Computed values

the reaction SiH2I2* → SiH2I* + I* on Si-terminated NbSi2(10-12) precovered with 7.8 CH3 per nm², 1.53 nm² cell
functional: rev-vdW-DF2
remark: the saddle has no imaginary mode on a rigid slab; the surface itself rearranges; the layer rearranges into a higher form than its reference, and a lower one may exist; may include a further rebuilding of the surface; an earlier saddle may be higher
transition-state I–Si bond length for the bond being broken: 3.29 Å
q_Bader(ads) at the TS: -0.55 e
ZPVE correction to the forward barrier height: -0.01 eV

the reaction SiH4* → SiH3* + H* on Ni/Si-terminated NiSi(111) precovered with 1.9 dmap per nm², 1.54 nm² cell, dmap: 1-dimethylamino-2-propoxide
functional: RPBE//rev-vdW-DF2
remark: the layer rearranges into a lower form than its reference; the layer has a lower arrangement that the search missed
activation energy of the reverse reaction from the separately adsorbed products: 1.47 eV

reaction Ni(iPr-dad)* + O* → Ni* + CH3CH(CH3)NCH(O)CHNCH(CH3)CH3* on Ni(111), iPr-dad: 1,4-diisopropyl-1,4-diazabutadiene
functional: optB88-vdW//rev-vdW-DF2
remark: the same calculation in rev-vdW-DF2 missed its lab check; the saddle is only one stage's, and another may be higher; DFT didn't follow the whole path
barrier height from the separately adsorbed reactants: 1.80 eV

gas-phase oxygen transfer Ru(CH3)Cp(CO) + N2O → RuO(CH3)Cp(CO) + N2
functional: PW6B95-D3(BJ)//ωB97X-D3(BJ)
remark: the same calculation in ωB97M-V missed its lab check on activation energies; one step's saddle wasn't found in DFT; a far lower saddle may exist
relative enthalpy of the triplet transition state for step 1 of 2 at 298 K (separated reactants = 0): 129.6 kJ/mol

α-Al2O3, Rh atom occupying an Al lattice site (RhAl), charge -2, spin 1, about C3 symmetry, nucleus: Al with 6 O at 1.81 to 2.08 Å, 2.75 Å from the atom with the most spin, mean of 3 alike
functional: PBEsol on HSE06 geometries
remark: the isotropic part lacks core polarization
isotropic ²⁷Al HFCC: -2.20 MHz
²⁷Al dipolar hyperfine coupling b (A_∥ = a_iso + 2b): 0.77 MHz

7-cation-layer free-standing (0001) slab of hexagonal wurtzite ZnO (P63mc), 2×2 slab, 2 OH⁻ on the positive face and 2 H⁺ on the negative face, 1 Mg on the Zn sublattice per 36 Å² cell, in the outermost cation layer next to the H⁺-covered face
functional: PBEsol on r²SCAN+rVV10 geometries
remark: the same calculation in r2SCAN+rVV10 missed its lab check
E_seg relative to the middle of the film (negative means favorable): 0.041 eV per Mg

non-crystalline In–Ga–Zn oxide with [In]:[Ga]:[Zn] = 3:1:1, O atom (bonded to 3 In; to 4 In without the defect; 2.84 Å from the defect) at an O vacancy with one H 3.9 Å away (charge +1; as H on metal; the missing O was bonded to 1 In and 3 Zn; the metals nearest to the vacant site are Zn at 2.0 Å, Zn at 2.1 Å, Zn at 2.4 Å, In at 2.5 Å and In at 3.0 Å)
functional: LAK on r²SCAN geometries
remark: such values missed their lab check; a learned potential made the glass
C_Q (e²qQ/h) of ¹⁷O: 4.08 MHz

inverse spinel Zn2SnO4 (space group P4122, tetragonal), Ar in an interstitial position (Ar_{i})
functional: r2SCAN meta-GGA
nearest-neighbor Ar-O distance (charge state 0): 2.31 Å